Simulation summary

r2SCAN+D3(BJ) run on PtPdTe3S (P3m1) finished: V/N = 22.5 Å3/atom
optB88-vdW run on K2HfCl4Br2 (I4/m) finished: V/N = 28.7 Å3/atom